Calculated properties

When Al2PSb (R3m, no. 160) ([1-100]–[11-20] shear strain: +2.4%) is calculated with DFT-PBE (remark: doubtful: the gap is so narrow that the bands may be inverted), the electron band mass is 0.15 mₑ. We ran DFT (LDA) on Mo4Se5Te3 (P3m1, no. 156) and found that its electron band mass is 0.56 mₑ. When wurtzite CdSe (P63mc) is calculated with PBE+D3, the electron band mass is 0.06 mₑ. Experimentally, it has an electron mass of 0.13 m_e (wurtzite, 300 K). When Mg5Se2Te3 (Cm) is calculated with DFT-PBE, the electron band mass is 0.18 mₑ.